Calculated properties

crystal & system & theory & remark & relative energy ΔE (reference: AbC AcB stacking) [meV per unit cell] & vdW gap d$_{vdW}$ (atomic plane to atomic plane) [Å] \\
\hline
bilayer ZrSe$_2$ (antiparallel, midway between AbC AcB and AbC BaC) & at +2% biaxial strain, sites lettered from the bottom, anions in capitals & rev-vdW-DF2 & not checked against measurements; sensitive to the choice of valence shells & 13.62 & 3.161 \\
antiparallel bilayer of SnSe2 on ZrSe2 midway between AbC AcB and AbC BaC stacking & sites lettered from the bottom, anions in capitals, strained to a common lattice & optB86b-vdW & not checked against measurements; sensitive to the choice of valence shells & 22.18 & 3.138 \\